Formula; Case; Method; Remark; Ground-state partial charge on Ru from Bader analysis [e]; QTAIM charge of Ru in the presence of the core hole, including the hole's charge [e]; Initial-state Ru 3d5/2 CLS range over like atoms (max − min) [eV]
bare Ru(0001); "surface Ru atom (bonded to 9 Ru, and to Si and Cl of the adsorbate; 0.2 Å above the adsorbate-free surface's top heavy atom; one of 3 alike) beside reacted Si2Cl6 (split into ClSi (on Ru), 3 × Cl (on Ru) and Cl2Si (on Ru)), coverage 0.99 per nm²"; r2SCAN on r2SCAN+rVV10 geometries; other products may be lower; -0.04; -0.30; 0.19